Compound & Symmetry & Functional & Result \\
\hline
BiPb$_{8}$ & I4/mmm, #139 & r2SCAN meta-GGA & density ρ 10.99 g/cm3; signed distance to the hull of all other phases (positive above) 12 meV per atom; cohesive energy per atom 2.75 eV/atom; DOS at the Fermi level 0.51 per eV per atom \\
Zr$_{4}$CN$_{3}$ & Pm$\bar{3}$m, #221 & r2SCAN meta-GGA & cell volume per atom 12.3 Å³/atom \\